| Formula | Case | Functional | Remark | Average ECN of Si | Mean distance from Si to its bonded neighbours [Å] | Average net Bader charge per Si atom [e] | Average change in the vectors between bonded atoms far from any dopant [Å] |
|---|---|---|---|---|---|---|---|
| slab model of the tetragonal HfO<sub>2</sub> (101) surface (P42/nmc, free-standing, 6 cation layers) | indexed on a 3.6 × 3.6 × 5.2 Å cell, bare, doped with 1 Si for Hf per 45 Å² cell, dopants in the second cation layer | r2SCAN+rVV10 | not checked against measurements | 4.0 | 1.680 | 3.21 | 0.04 |
| free-standing (001) slab of polar orthorhombic (Pca21) ZrO<sub>2</sub> with 6 cation layers | polar axis c, 1×2 cell, with 2 × (OH⁻ added on the positive face and H⁺ added on the negative face), doped with 1 Si for Zr per 53 Å² cell, dopants in the middle layers | r2SCAN+rVV10 | not checked against measurements | 4.0 | 1.668 | 3.20 | 0.07 |